First-principles data

At the r2SCAN ΔSCF level, the Ge_La–Ge_La pair in hexagonal lanthanum oxide (charge 0, atom: Ge with 3 O at 1.91 to 2.07 Å, part of the defect) (remark: such values missed their lab check) shows a Ge 2p BE shift referenced to the germanium-on-lanthanum defect with charge +1 of -1.27 eV, a Ge 2p BE shift due to initial-state effects, relative to the Ge-on-La defect at q = +1 of -1.01 eV and a final-state screening term in ΔE_B(Ge 2p) relative to Ge_La(q = +1) of -0.26 eV.
At the HSE06 at r2SCAN's lattice level, the C_O–Ga_Zr pair in monoclinic zirconia in P21/c, no. 14 (charge +1, at a 3-fold site of O, C1 symmetry, local vibrational mode: the highest of 2) (remark: its lab check passed, but had no case like this; the structure may be metastable in r2SCAN) shows a harmonic wavenumber ν̃ of 1048 cm^-1.